Calculated properties

We ran r²SCAN on polar orthorhombic (Pca21) HfO2 with Lu on 6.25% of the cation sites and Nb on 6.25% of the cation sites (stress-free, one quasi-random Hf28Lu2Nb2O64 cell, uniform polarization reversal with oxygen crossing the cation planes, through Pbcm) (remark: not checked against measurements) and found that its ferroelectric switching energy barrier is 171.8 meV per formula unit, its energy difference between the reversed and initial states at fixed dopant positions is 1.0 meV per formula unit and its switched charge density along c divided by two (Ps) is 69.0 μC cm⁻².
We ran DFT-LDA on polar o-phase (Pca21) HfO2 containing uncompensated O vacancies at a site concentration of 1.56% (no applied stress, Hf32O63 supercell, polarization reversed uniformly by way of the tetragonal phase) (remark: not checked against measurements) and found that its ferroelectric switching energy barrier is 77.4 meV per formula unit, its energy difference between the reversed and initial states at fixed dopant positions is 0.1 meV per formula unit and its switched charge density along c divided by two (Ps) is 57.6 μC cm⁻².
When Zn-Zr co-doped wurtzite AlN with 25% Zn and 25% Zr on the cation sites (zero stress, one Al24Zn12Zr12N48 SQS supercell, best unconstrained minimum-energy path found for switching 48 f.u.) is calculated with HSE06 on r²SCAN+rVV10 geometries (remark: not checked against measurements), the ferroelectric switching energy barrier is 54.2 meV per formula unit.
When polar orthorhombic (Pca21) ZrO2 with Ba on 3.12% of the cation sites and compensating vacancies on 1.56% of the O sites (uniform switching with polar-spacer interchange, (111) film, ε_biax = 0%, one quasirandom Zr31BaO63 cell) is calculated with DFT-LDA (remark: not checked against measurements), the ferroelectric switching energy barrier is 51.3 meV per formula unit, the energy difference between the reversed and initial states at fixed dopant positions is 31.0 meV per formula unit and the switched charge density along c divided by two (Ps) is 51.8 μC cm⁻².
We ran DFT-LDA on polar orthorhombic (Pca21) Hf0.75Zr0.25O2 with uncompensated vacancies on 4.69% of the O sites (stress-free, one quasi-random Hf24Zr8O61 cell, uniform polarization reversal with oxygen crossing the cation planes, through Pbcm) (remark: not checked against measurements) and found that its ferroelectric switching energy barrier is 125.1 meV per formula unit, its energy difference between the reversed and initial states at fixed dopant positions is 8.9 meV per formula unit and its switched charge density along c divided by two (Ps) is 64.7 μC cm⁻².
We ran r²SCAN+rVV10 on Y-doped wurtzite Al0.75Sc0.25N with Y on 16.7% of cation sites ((0001) film, in-plane biaxial strain -2%, a single quasi-random Al28Sc12Y8N48 configuration, best (lowest) unconstrained path found for reversing P in 48 f.u.) (remark: not checked against measurements) and found that its ferroelectric switching energy barrier is 50.2 meV per formula unit.
We ran GGA-PBEsol on wurtzite AlN with Lu on 50% of the cation sites (stress-free, one quasi-random Al24Lu24N48 cell, lowest unconstrained path found for polarization reversal in 48 formula units) (remark: not checked against measurements) and found that its ferroelectric switching energy barrier is 38.5 meV per formula unit.
When In-doped wurtzite Al0.83Sc0.17N with In on 8.33% of cation sites (stress-free, single Al36Sc8In4N48 special quasirandom structure, collective polarization reversal through the hexagonal-BN-like intermediate) is calculated with DFT-LDA (remark: not checked against measurements), the ferroelectric switching energy barrier is 146.4 meV per formula unit, the energy difference between the reversed and initial states at fixed dopant positions is 2.3 meV per formula unit and the switched charge density along c divided by two (Ps) is 123.2 μC cm⁻².
When La-doped wurtzite Al0.67Sc0.33N with La on 16.7% of cation sites ((0001) film, in-plane biaxial strain +2%, a single quasi-random Al24Sc16La8N48 configuration, best (lowest) unconstrained path found for reversing P in 48 f.u.) is calculated with DFT-LDA (remark: not checked against measurements), the ferroelectric switching energy barrier is 25.5 meV per formula unit.
We ran HSE06 on r²SCAN+rVV10 geometries on Sc-doped wurtzite AlN with Sc on 25% of cation sites ((0001) film, in-plane biaxial strain +1%, a single quasi-random Al36Sc12N48 configuration, best (lowest) unconstrained path found for reversing P in 48 f.u.) (remark: not checked against measurements) and found that its ferroelectric switching energy barrier is 68.6 meV per formula unit.
When polar orthorhombic (Pca21) HfO2 with Ba on 3.12% of the cation sites and compensating vacancies on 1.56% of the O sites ((111) thin film, in-plane biaxial strain +2%, one Hf31BaO63 quasirandom supercell, homogeneous ferroelectric switching along the Pbcm path in which O²⁻ penetrates the cation planes) is calculated with r²SCAN+rVV10 (remark: not checked against measurements), the ferroelectric switching energy barrier is 169.1 meV per formula unit, the energy difference between the reversed and initial states at fixed dopant positions is 2.4 meV per formula unit, the switched charge density along c divided by two (Ps) is 68.7 μC cm⁻² and the out-of-plane component of the spontaneous polarization (Ps) is 39.1 μC cm⁻².
When polar o-Hf0.5Zr0.5O2 with 12.5% of the cations replaced by Te (zero external stress, one special quasi-random Hf14Zr14Te4O64 cell, domain-wall-free switching with interchange of the spacer and polar layers) is calculated with r²SCAN+rVV10 (remark: not checked against measurements; another path to the same state is lower), the ferroelectric switching energy barrier is 116.1 meV per formula unit.
When B-doped wurtzite AlN with B on 4.17% of cation sites ((0001)-oriented film at -2% epitaxial strain, biaxial, one Al46B2N48 special quasirandom structure, uniform switching through the hexagonal layered (h-BN-type) phase) is calculated with DFT-LDA (remark: not checked against measurements), the ferroelectric switching energy barrier is 560.1 meV per formula unit and the energy difference between the reversed and initial states at fixed dopant positions is 0.0 meV per formula unit.
When the noncentrosymmetric orthorhombic Pca2₁ polymorph of HfO2 (film orientation (011), biaxial strain -2%, switching mode uniform, path with polar and spacer layers exchanged) is calculated with DFT-LDA (remark: not checked against measurements), the ferroelectric switching energy barrier is 67.9 meV per formula unit and the switched charge density along c divided by two (Ps) is 60.5 μC cm⁻².
When wurtzite GaN co-doped with Zn on 4.17% of cation sites and O on 4.17% of anion sites (stress-free, single Ga46Zn2N46O2 special quasirandom structure, collective polarization reversal through the hexagonal-BN-like intermediate) is calculated with HSE06 on r²SCAN+rVV10 geometries (remark: not checked against measurements), the ferroelectric switching energy barrier is 462.9 meV per formula unit.
We ran DFT-LDA on polar o-Hf0.5Zr0.5O2 with 6.25% of the cations replaced by Ti ((111) film, in-plane biaxial strain -1%, a single quasi-random Hf15Zr15Ti2O64 configuration, best (lowest) unconstrained path found for reversing P in 32 f.u.) (remark: not checked against measurements) and found that its ferroelectric switching energy barrier is 37.6 meV per formula unit.
We ran DFT-LDA on Y-doped ferroelectric orthorhombic ZrO2 (Pca2_1, 12.5% of cation sites) with charge-compensating vacancies on 3.12% of the O sites and the dopants successively filling adjacent cation planes perpendicular to the a axis (mechanically free, Zr28Y4O62 cell, lowest of the unconstrained pathways found for reversing the polarization of 32 formula units) (remark: not checked against measurements; the polar phase is strongly distorted) and found that its ferroelectric switching energy barrier is 4.0 meV per formula unit.
When Dy-doped wurtzite GaN with Dy on 25% of cation sites (zero stress, one Ga36Dy12N48 SQS supercell, best unconstrained minimum-energy path found for switching 48 f.u.) is calculated with r²SCAN (remark: not checked against measurements), the ferroelectric switching energy barrier is 85.2 meV per formula unit.
When wurtzite GaN with Gd on 16.7% of the cation sites ((0001) film at +2% biaxial strain, one quasi-random Ga40Gd8N48 cell, uniform polarization reversal through the layered hexagonal structure) is calculated with r²SCAN+rVV10 (remark: not checked against measurements), the ferroelectric switching energy barrier is 376.3 meV per formula unit and the energy difference between the reversed and initial states at fixed dopant positions is 2.4 meV per formula unit.
We ran r²SCAN+rVV10 on Sc-doped wurtzite GaN with Sc on 8.33% of cation sites ((0001) film, in-plane biaxial strain -2%, a single quasi-random Ga44Sc4N48 configuration, best (lowest) unconstrained path found for reversing P in 48 f.u.) (remark: not checked against measurements) and found that its ferroelectric switching energy barrier is 119.9 meV per formula unit.
When polar orthorhombic (Pca21) Hf0.5Zr0.5O2 with Ga on 12.5% of the cation sites and Ta on 12.5% of the cation sites (stress-free, one quasi-random Hf12Zr12Ga4Ta4O64 cell, uniform polarization reversal with oxygen crossing the cation planes, through Pbcm) is calculated with HSE06 on r²SCAN+rVV10 geometries (remark: not checked against measurements), the ferroelectric switching energy barrier is 169.2 meV per formula unit.
When Ca-Si co-doped wurtzite AlN with 4.17% Ca and 4.17% Si on the cation sites (zero stress, one Al44Ca2Si2N48 SQS supercell, best unconstrained minimum-energy path found for switching 48 f.u.) is calculated with HSE06 on r²SCAN+rVV10 geometries (remark: not checked against measurements), the ferroelectric switching energy barrier is 85.3 meV per formula unit.
We ran r²SCAN on polar o-Hf0.25Zr0.75O2 with 6.25% of the cations replaced by Ce (zero pressure, single Zr23Hf7Ce2O64 SQS realization, uniform (no nucleation or domain walls) switching through the tetragonal phase) (remark: not checked against measurements) and found that its ferroelectric switching energy barrier is 40.1 meV per formula unit, its energy difference between the reversed and initial states at fixed dopant positions is 2.5 meV per formula unit and its switched charge density along c divided by two (Ps) is 49.3 μC cm⁻².
When polar orthorhombic (Pca21) Hf0.5Zr0.5O2 with Y on 6.25% of the cation sites and compensating vacancies on 1.56% of the O sites ((111) film at 0% biaxial strain, one quasi-random Hf15Zr15Y2O63 cell, lowest unconstrained path found for polarization reversal in 32 formula units) is calculated with HSE06 on r²SCAN+rVV10 geometries (remark: not checked against measurements), the ferroelectric switching energy barrier is 40.1 meV per formula unit.
We ran r²SCAN on polar o-ZrO2 with 6.25% of the cations replaced by Ti ((001) thin film, in-plane biaxial strain -2%, one Zr30Ti2O64 quasirandom supercell, homogeneous ferroelectric switching along the Pbcm path in which O²⁻ penetrates the cation planes) (remark: not checked against measurements) and found that its ferroelectric switching energy barrier is 113.0 meV per formula unit, its energy difference between the reversed and initial states at fixed dopant positions is 0.1 meV per formula unit and its switched charge density along c divided by two (Ps) is 65.8 μC cm⁻².
When Yb-doped wurtzite AlN with Yb on 25% of cation sites (zero stress, one Al36Yb12N48 SQS supercell, best unconstrained minimum-energy path found for switching 48 f.u.) is calculated with HSE06 on r²SCAN+rVV10 geometries (remark: not checked against measurements), the ferroelectric switching energy barrier is 63.1 meV per formula unit.
We ran r²SCAN on Cd-doped wurtzite ZnO with Cd on 4.17% of cation sites (stress-free, single Zn46Cd2O48 special quasirandom structure, collective polarization reversal through the hexagonal-BN-like intermediate) (remark: not checked against measurements) and found that its ferroelectric switching energy barrier is 118.1 meV per formula unit, its energy difference between the reversed and initial states at fixed dopant positions is 0.0 meV per formula unit and its switched charge density along c divided by two (Ps) is 83.9 μC cm⁻².
When Gd–Ti co-doped polar o-phase Hf0.5Zr0.5O2 (Pca2_1) with Gd on 12.5% and Ti on 6.25% of cation sites, compensated by vacancies on 3.12% of O sites (stress-free, single Hf13Zr13Gd4Ti2O62 special quasirandom structure, collective polarization reversal through the Pbcm intermediate with oxygen crossing the cation planes) is calculated with r²SCAN (remark: not checked against measurements; the polar phase is strongly distorted), the ferroelectric switching energy barrier is 144.5 meV per formula unit, the energy difference between the reversed and initial states at fixed dopant positions is 42.0 meV per formula unit and the switched charge density along c divided by two (Ps) is 70.4 μC cm⁻².
When polar orthorhombic (Pca21) ZrO2 with Sc on 6.25% of the cation sites and compensating vacancies on 1.56% of the O sites ((001) film at +3% biaxial strain, one quasi-random Zr30Sc2O63 cell, lowest unconstrained path found for polarization reversal in 32 formula units) is calculated with DFT-LDA (remark: not checked against measurements; the path passes a structure below both polar states; its saddle is one of uniform reversal), the ferroelectric switching energy barrier is 11.2 meV per formula unit.
We ran GGA-PBEsol on wurtzite GaN with Sc on 25% of the cation sites ((0001) film at +3% biaxial strain, one quasi-random Ga36Sc12N48 cell, uniform polarization reversal through the layered hexagonal structure) (remark: not checked against measurements) and found that its ferroelectric switching energy barrier is 219.6 meV per formula unit and its energy difference between the reversed and initial states at fixed dopant positions is 2.3 meV per formula unit.
We ran HSE06 on r²SCAN+rVV10 geometries on Ca-Si co-doped wurtzite AlN with 12.5% Ca and 12.5% Si on the cation sites (stress-free, single Al36Ca6Si6N48 special quasirandom structure, collective polarization reversal through the hexagonal-BN-like intermediate) (remark: not checked against measurements) and found that its ferroelectric switching energy barrier is 271.6 meV per formula unit.
When polar orthorhombic (Pca21) ZrO2 with Y on 6.25% of the cation sites and compensating vacancies on 1.56% of the O sites ((111) film, +2% biaxial strain, Zr30Y2O63 SQS cell, homogeneous polarization switching via the tetragonal phase) is calculated with DFT-LDA (remark: not checked against measurements; the tetragonal structure is distorted), the ferroelectric switching energy barrier is 19.5 meV per formula unit, the energy difference between the reversed and initial states at fixed dopant positions is 10.6 meV per formula unit and the switched charge density along c divided by two (Ps) is 44.9 μC cm⁻².